Ge2BiSbTe5 [Cm], +1.6% biaxial strain in the (001) plane
functional: DFT (PBEsol)
volume: 31.2 Å³ per atom

Au1 In1 Mn3 O8 [#8]
functional: vdW-DF-cx
largest spin moment on one atom: 2.761 μB

calomel (HgCl), -2% equibiaxial strain in (100)
functional: r²SCAN+D3(BJ)
calculated band gap: 2.70 eV
experiment: unstrained HgCl (I4/mmm): band gap 3.5 eV

O6 Pb2 Ti1 Zr1 [#99]
functional: GW (G0W0 from PBE)
calculated band gap: 3.58 eV